Simulation summary

* Al3AsSb2 in Imm2: GGA-PBEsol electron band mass 0.35 m0
* ordered Ge0.5Si0.5O2 in #65: GGA-PBEsol computed bandgap energy 3.1 eV
* ordered Pb2SnSTe1.5Se0.5 in #5: r²SCAN+SOC (remark: doubtful: it includes the strain energy of another functional's geometry) alloy formation enthalpy from the Imm2 parent compounds Pb2SnSSe2 and Pb2SnSTe2 6.416 meV atom⁻¹
* MgPb2SSe2 in #36: GGA-PBEsol isotropic aggregate V_S 1.782 km s⁻¹, θ_D from the mean sound velocity 198.8 K
* K2AuSb in #63: GLLB-SC computed smallest direct gap 2.326 eV
* K2MoOF5 in #107: WC largest local magnetic moment (spin contribution) 0.831 μB
* LiSr2AgSb2 in #187: PBEsol on HSE06 bands with spin–orbit coupling one-third of the trace of the electron mobility tensor at 300 K 108.7 cm²/Vs, basal-plane electron mobility at 300 K 142.2 cm²/Vs, electron mobility parallel to c at 300 K 41.51 cm²/Vs, one-third of the trace of the hole mobility tensor at 300 K 522.1 cm²/Vs, mobility of holes parallel to the basal plane at T = 300 K 704.4 cm²/Vs, out-of-plane (c-axis) hole mobility at 300 K 157.5 cm²/Vs
* ScC3O6H3 in #160: DFT-LDA (remark: doubtful) hole effective mass (harmonic mean over directions) 1.477 m0